Simulation summary

Ga2 Mg6 Mn1 (P-62m) was studied in LDA (remark: not the ground state), where its calculated Eg equals 0.0 eV.

A-La2O3 was studied in r²SCAN+D3(BJ)-ATM+SOC, where its calculated Eg equals 4.2 eV. Experimentally, it has a band gap of 6.0 eV (approximate).

Within BEEF-vdW, C3 Si1 Ta1 W1 (Cm) is found to have a calculated Eg of 0.0 eV.

Within HSE, the (100) surface of BaCu2GaS4 (I-42m) (12.7 Å film) is found to have a calculated Eg of 0.0 eV.

Within HSE, the (11-20) facet of C1 Mn2 Zn1 (R-3m) (8.4 Å film) is found to have a calculated Eg of 0.0 eV.

A freestanding sheet of F2 Np1 O2 (R-3m) (1 layer) was studied in HISS, where its calculated Eg equals 5.4 eV.

Au3 La4 Li1 (Pmm2) was studied in GGA-PBEsol, where its calculated Eg equals 0.0 eV.

The (1 0 0) facet of Cu1 Mo1 Ti6 (I4/mmm) (8.6 Å film) was studied in HSE, where its calculated Eg equals 0.0 eV.